Calculated properties

* trigonal Pd$_2$Al$_3$ intermetallic [P-3m1, no. 164], O at a vacancy of Pd near Pd on Al's site, replacing one 1a Al atom: r²SCAN + defect scattering theory (remark: not checked against measurements; less reliable, as a host atom has left its site; probably only metastable against splitting into two defects) direction-averaged residual resistivity per atomic percent in the dilute limit 37.1 μΩ cm per at.%, dρ_0,a/dc (c → 0) 30.4 μΩ cm per at.%, c-axis residual resistivity per atomic percent in the dilute limit 50.6 μΩ cm per at.%
* cubic cobalt silicide (CoSi$_2$) [Fm-3m, no. 225], added Ar atom, on a Co site, having kicked out the Co atom: LAK + defect scattering theory (remark: not checked against measurements; less reliable, as a host atom has left its site; probably only metastable against splitting into two defects) residual resistivity per atomic percent in the dilute limit 25.8 μΩ cm per at.%
* orthorhombic Al$_6$Re intermetallic [Cmcm, no. 63], off-center Cl on Al's site, 8e sublattice of Al: PBEsol + defect scattering theory (remark: not checked against measurements; only the initial slope, as a whole at.% may add far less) direction-averaged residual resistivity per atomic percent in the dilute limit 68.7 μΩ cm per at.%
* orthorhombic Al$_3$Ni intermetallic [Pnma, no. 62], rearranged defect that replaces one Al with N: r²SCAN + defect scattering theory (remark: not checked against measurements) direction-averaged residual resistivity per atomic percent in the dilute limit 54.0 μΩ cm per at.%, dρ_0,a/dc (c → 0) 56.0 μΩ cm per at.%, dilute-limit defect resistivity per at.% for current along b 42.5 μΩ cm per at.%, c-axis residual resistivity per atomic percent in the dilute limit 63.6 μΩ cm per at.%